Computed values

attack by H2O2, with retention of its O–O bond, that ruptures the Ga–O bond of a GaF2(H2O)-OGa(OH)2(H2O) cluster representing Ga2O3 in aqueous medium, 3 added explicit waters, c(etchant) = 1 mol/L, via initial addition of the new group to the metal
functional: ωB97M-V/C-PCM//B3LYP-D4
remark: this method missed its lab check; the metal has fewer neighbors than in many solids, so may react far more easily than its film; the metal may hold too few waters; ωB97M-V's barriers on metals are below measured ones; forms with a further bridge, which can be much lower, were left out
largest free energy barrier at 25 °C measured from the reactants or any preceding minimum: 42.2 kJ/mol
common logarithm of the transition-state theory (TST) rate per bond per second in 1 molar etchant at 25 °C: 5.4

HCO on Cp-precovered Ru(10-15) (1.8 Cp/nm²), 1.69 nm² of surface per periodic cell
functional: optB88-vdW//rev-vdW-DF2
remark: the same calculation in rev-vdW-DF2 missed its lab check on clean surfaces; the clean surface's cell may differ in width
coverage-induced change in adsorption energy from the clean surface (positive if weaker): 0.07 eV

the aqueous cleavage of the In-O bond of InCl2(H2O)-OIn(OH)2(H2O) (a cluster model of In2O3) by HF, 3 further explicit waters, etchant at 1 mol/L, a path on which the metal first binds the new group
functional: ωB97M-V/SMD//B3LYP-D4
remark: this method missed its lab check; includes the metal's uptake of water; the metal may hold too few waters; forms with a further bridge, which can be much lower, were left out
electronic energy of the pre-reaction complex with respect to the separated reactants: -140.4 kJ/mol
electronic energy of the first transition state (In-F bond formation) relative to the separated reactants: -125.2 kJ/mol
E_el(intermediate) − E_el(separated reactants) with the bond intact and a new non-H2O ligand on the metal: -145.8 kJ/mol
ΔE(TS2, In–O cleavage) relative to separated reactants: -108.5 kJ/mol
electronic energy ΔE of the product complex referenced to the free reactants: -117.5 kJ/mol

gaseous Ag(C2H4), name: (ethylene)silver
functional: binary-encounter-Bethe (BEB) theory on G0W0 levels//ωB97X-D3(BJ)
remark: not checked against measurements
k_ion (Maxwellian electrons, k_BT = 2 eV): 1.5e-15 m³/s
k_ion (Maxwellian electrons, k_BT = 3 eV): 6.3e-15 m³/s
k_ion (Maxwellian electrons, k_BT = 5 eV): 2.6e-14 m³/s
k_ion (Maxwellian electrons, k_BT = 10 eV): 1e-13 m³/s

bare (0001)-oriented titanium surface, ordered monolayer of the phosphonic acid C4H11O3P (R-PO(OH)2 → RPO3H* + ½ H2, R = butyl), 1-molecule cell, 3.37 molecules/nm²
functional: rev-vdW-DF2
remark: this kind of calculation missed its lab check; r2SCAN+rVV10's magnetism here may be an artefact; such tilts were far too large; a packing that reacted further is lower, so the layer may not last; without spin, though the layer may be magnetic
tail tilt angle θ from the surface normal: 51 deg

single Re atom on freestanding 1H-MoTe2 monolayer with one Te vacancy in the top Te layer
functional: HSE06+rVV10 on r²SCAN+rVV10 geometries
remark: not checked against measurements; the top is a crossing of two electronic states; from below, a trap on the path costs more to leave; assumes that the spin changes freely
ΔE‡ for downward passage through the sheet, relative to the landing site on the upper face: 4.51 eV
crossing barrier from the lower face to the upper face, with the landed adatom as initial state: 0.23 eV

alpha-Al2O3 [R-3c], carbon–zinc defect pair (C_O–Zn_Al), ground-state structure at each charge state q
functional: r2SCAN meta-GGA
remark: the supercell may bias an open shell's anisotropy; not checked against measurements
min eig(P_ij), elastic dipole tensor, q = -1, E_F − E_VBM = 0 (positive for expansion): 9.7 eV
median eigenvalue of P_ij for q = -1 and E_F = E_v (positive = lattice expansion): 15.4 eV
largest principal value of the elastic dipole tensor in charge state -1 with the Fermi level at the VBM (positive for lattice expansion): 25.3 eV

solid Cr(C14H16)(CO)3 (C14H16 has SMILES C=C(C)CC1=C(C)Cc2ccccc21), crystal of discrete molecules packed in P21/c, 4 f.u. in the primitive cell
functional: PBE0-D4//rev-vdW-DF2
remark: the same calculation in rev-vdW-DF2 missed its lab check on differences between like compounds
electronic energy change on sublimation (no vibrational terms): 120.6 kJ/mol
estimated sublimation enthalpy ΔH_sub at 298 K (static ΔE_sub − 2RT): 115.6 kJ/mol
van der Waals (D4) contribution to the static-lattice sublimation energy: 110.1 kJ/mol

cobalt silicide (Co2Si) [Pnma], Co lattice sites left vacant at random, 12.0 per 100 lattice sites, i.e. 18% of the Co sublattice, ferromagnetic initialization, static lattice, directionally averaged
functional: r²SCAN + Kubo-Greenwood on PBEsol geometries
remark: the host has few or slow carriers, so it may be off severalfold; any ferromagnetism of this host is weak, and may not be real; a cell changed shape, which a film might not allow; this functional tends to overestimate metals' moments
spin-resolved residual resistivity for spin aligned with the starting magnetization: 260 uOhm cm
spin-down residual resistivity (spin antiparallel to the initial moments): 560 uOhm cm

Hf(NMe2)4 adsorbed on bare monoclinic ZrO2(001), non-dissociative adsorption, θ = 0.93 nm⁻²
functional: r²SCAN+rVV10
remark: partly dissociated, with a bond stretched by over 18%; the clean slab may have lower forms
distortion energy of the surface on adsorption: 1.17 eV
adsorbate preparation energy: 3.05 eV
interaction energy of adsorbate and substrate frozen in their adsorbed geometries: -8.89 eV
ΔE_c,nl on adsorption (nonlocal dispersion term): -1.09 eV

bare AlAs (110) surface, reaction Si2H6(g) → SiH3* + SiH3* (dissociative adsorption; SiH3 goes to the Al atom and SiH3 to the As atom) at two bonded surface atoms (bare Al and bare As), calculated in a cell of 1.36 square nanometers
functional: transition-state theory on HSE06-D3(BJ)//r²SCAN+rVV10
remark: r2SCAN+rVV10 missed its lab check on barriers
common logarithm of the reaction rate in s⁻¹ per open site under 1 Torr of reactant gas at 400 °C: -1.3
common logarithm of the reaction rate in s⁻¹ per open site under 1 Torr of reactant gas at 550 °C: -0.7
common logarithm of the reaction rate in s⁻¹ per open site under 1 Torr of reactant gas at 700 °C: -0.2
lg(k/s⁻¹) for passage over the barrier from the adsorbed state at 400 °C: 2.8
lg(k/s⁻¹) for passage over the barrier from the adsorbed state at 550 °C: 4.6
lg(k/s⁻¹) for passage over the barrier from the adsorbed state at 700 °C: 5.8

reaction [Cd(C3H2O4)(H2O)6](aq) ⇌ [Cd(C3H2O4)(OH)(H2O)4]⁻(aq) + H2O + H⁺(aq), ligand, in any protonation state: malonate
functional: ωB97M-V/SMD//B3LYP-D4 with 12 explicit outer waters
remark: this method missed its lab check; the method's mean absolute error on like measurements is 1.6 log units
acid dissociation exponent at 25 °C: 8.0
standard Gibbs free energy of reaction at 25 °C: 45.6 kJ/mol

Au [Fm-3m], Bi on Au's site
functional: optB86b-vdW on r²SCAN geometries
remark: not checked against measurements
heat of solution of Bi from bulk bismuth: 0.45 eV

exchange reaction RuHF4(g) + BH3(g) → RuH2F3(g) + BH2F(g)
functional: PBE0-D3(BJ)//ωB97X-D3(BJ) (ωB97X-V for some structures)
remark: not checked against measurements; a lower saddle may exist
ΔH≠ at T = 298 K, quartet spin surface, step 2 of 2, relative to separated reactants: -34.6 kJ/mol

adsorbed SiH2SiH2 on Si-terminated Mo3Si(110) carrying 5.9 pre-adsorbed O per nm², 1.35 nm² of surface per periodic cell
functional: rev-vdW-DF2
remark: this method missed its lab check on clean surfaces; an adsorbate has partly split
formation energy (reference species: SiH4(g), H2(g)): -1.47 eV
coverage-induced change in adsorption energy from the clean surface (positive if weaker): 0.38 eV

4H-SiC, chlorine–scandium defect pair (Cl_C–Sc_Si), 4H polytype, charge 0, on the C site with 4 Si at 1.89 Å and the Si site with 4 C at 1.88 to 1.89 Å, atom: Cl with 3 Si at 2.23 to 2.65 Å and 1 Sc at 2.47 Å, part of the defect
functional: PBEsol ΔSCF on r²SCAN geometries
remark: such values missed their lab check, which had only other elements
Cl 2p XPS chemical shift vs. Cl on the C site (q = +3): -1.80 eV

antipolar orthorhombic (Pbca) HfO2 with Sr on 3.12% of the cation sites and Ta on 6.25% of the cation sites, stress-free, one quasi-random Hf29Ta2SrO64 cell
functional: HSE06 on r²SCAN+rVV10 geometries
remark: not checked against measurements
calculated band gap E_g (counting any defect levels): 5.26 eV

polar orthorhombic HfO2 [Pca21], yttrium–zirconium defect pair (Y_Hf–Zr_Hf), charge 0, spin 1/2, about C1 symmetry, nucleus: Y with 7 O at 2.15 to 2.43 Å, part of the defect, 4.67 Å from the atom with the most spin
functional: r²SCAN on HSE06 geometries
remark: the electron may be partly the host's own
Voronoi spin population of the atom: 0.003 electrons

single W adatom on O-covered Cu(100) (θ_O = 0.25 ML)
functional: r²SCAN+rVV10
remark: not checked against measurements; a lower site may have been missed; the adatom is metastable, as it's lower once it enters or rearranges the surface; it may sink or react before it hops; the added element's arrangement is assumed
lowest hopping diffusion barrier: 0.407 eV

TaN [P-62m], La on Ta's site, the lowest of the inequivalent sites, rich limits set by the pure elements or spontaneous vacancies, ignoring other compounds
functional: PBEsol on r²SCAN geometries
remark: not checked against measurements; may not be converged with the cell's size
defect formation energy of dissolved La, Ta-rich chemical potentials, bulk La reference: 1.75 eV
defect formation energy of dissolved La, N-rich chemical potentials, bulk La reference: -0.94 eV

amorphous In-Ga-Zn oxide (In:Ga:Zn = 1:3:2), O atom (bonded to 1 In, 1 Ga and 1 Zn; 2.47 Å from the defect) at interstitial H (charge -1; as H on metal; nearest metals In at 1.8 Å, In at 2.3 Å, Ga at 2.4 Å, Ga at 2.7 Å and Ga at 3.1 Å)
functional: r2SCAN meta-GGA
remark: such values missed their lab check; a learned potential made the glass; usually not the lowest form at this charge; includes a lasting rearrangement of the glass; the sign means little, as η is near 1
¹⁷O quadrupole coupling C_Q (eQV_zz/h): 5.05 MHz
quadrupole asymmetry parameter η: 1

quartz (SiO2) [P3221], carbon–phosphorus defect pair (C_O–P_Si), total spin moment of 1 μB in the 0 charge state and 0 μB in the -1 charge state
functional: r2SCAN meta-GGA
remark: such values missed their lab check
emission linewidth at 0 K for electron capture by the 0 charge state: 0.67 eV
FWHM at 0 K of the luminescence from hole capture by a centre of charge -1: 0.67 eV

gaseous PdCp2, name: bis(cyclopentadienyl)palladium
functional: binary-encounter-Bethe (BEB) theory on G0W0 levels//ωB97X-D3(BJ)
remark: not checked against measurements; a ground state's spin is unsure
maximum of the total ionization cross section σ_ion(E) for electron collisions: 32.2 Å²
electron ionization (EI) cross-section peak energy: 72 eV

a-InZnO (In:Zn = 2:1), O atom (bonded to 3 In and 1 Zn; 3.09 Å from the defect) at interstitial H (charge -1; as H on metal; nearest metals In at 1.9 Å, In at 2.0 Å, Zn at 2.9 Å, In at 3.1 Å and In at 3.1 Å)
functional: LAK on r²SCAN geometries
remark: such values missed their lab check; a learned potential made the glass; usually not the lowest form at this charge
¹⁷O quadrupole coupling C_Q (eQV_zz/h): -1.92 MHz

silicon (100)-(2×1) with a single chlorine on each dimer atom, etch step (*Ge)2(*SiCl)SiCl + Cl(g) → (*Ge)(*SiCl)SiCl2 + *Ge• (Cl• breaking the Si-Ge back bond, from the Si side; Ge in place of two of the site's Si neighbours), simulation cell with a 1.18 nm² cross-section parallel to the surface
functional: r²SCAN+rVV10
remark: the saddle covers only part of the step; the saddle may be that of another motion; without the halogen atom's spin-orbit coupling
difference in zero-point vibrational energy between the transition state and the separated reactants: 0.01 eV

gaseous AsH2(NiPr2)⁺, doublet, cation of: (diisopropylamino)arsine
functional: ωB97X-D3(BJ)
remark: the ion is at best metastable
ZPVE: 5.792 eV

the aqueous cleavage of the Si-H bond of Si(SiH3)2(OH)-H (a cluster model of silicon) by NH2O⁻, 3 further explicit waters, etchant at 1 mol/L, associative path
functional: PBE0-D3(BJ)/SMD//B3LYP-D4
remark: this method missed its lab check; the change with temperature is unreliable
common logarithm of the transition-state theory (TST) rate per bond per second in 1 molar etchant at 80 °C: 4.5

ordinary near-interfacial Si-Si bond in atomistic model 3 of SiO2 on a Si(001) substrate, 1.6 Å into the Si from interface 1, total charge 0, reaction: Si-Si + H2S → Si-SH + H-Si
functional: r2SCAN meta-GGA
remark: one path at one site in one model; an end point may not be fully relaxed; the products have a lower arrangement; not checked against measurements
reaction energy: 1.06 eV

substitutional Si–S vacancy complex, with Si at the Mo site, in freestanding monolayer 2H-MoS2
functional: HSE06 hybrid DFT
remark: not checked against measurements
pair binding energy for neutral pair from neutral constituents (energy released on pairing): 2.03 eV

incoming O atom adsorbed on Mo(110) with 6.2 I per nm² already on the surface, 1.12 nm² of surface per periodic cell
functional: rev-vdW-DF2
net charge of the adsorbed species by Bader analysis: -1.07 e
work function change upon adsorption, ΔΦ: 0.04 eV
highest harmonic wavenumber of the adsorbate: 496 cm^-1

the gas-phase oxidative addition Mo(C6H6)(CO)2 + SiH2Cl2 → Mo(SiH2Cl)(C6H6)Cl(CO)2
functional: transition-state theory with Eckart tunneling on r²SCAN-D4//ωB97X-D3(BJ)
remark: the same calculation in ωB97M-V missed its lab check on rates; part of the path wasn't followed, so the barrier may be higher; overstated, as the saddle lies below the reactants; may be far slower at low pressure
log₁₀ of the second-order rate constant (cm³ molecule⁻¹ s⁻¹) in the infinite-pressure limit at 100 °C: -9.6
log₁₀ of the second-order rate constant (cm³ molecule⁻¹ s⁻¹) in the infinite-pressure limit at 200 °C: -10.3
log₁₀ of the second-order rate constant (cm³ molecule⁻¹ s⁻¹) in the infinite-pressure limit at 300 °C: -11.2
log₁₀ of the second-order rate constant (cm³ molecule⁻¹ s⁻¹) in the infinite-pressure limit at 400 °C: -11.8

hydrolysis of the Si–H bond of SiH2(OH)-H in water, neat H₂O, associative path, 3 added explicit H₂O
functional: PBE0-D3(BJ)/SMD//B3LYP-D4
remark: this method missed its lab check
largest free energy barrier at 25 °C measured from the reactants or any preceding minimum: 94.5 kJ/mol
log10(k_Eyring/s⁻¹) per bond at 25 °C in pure water: -3.8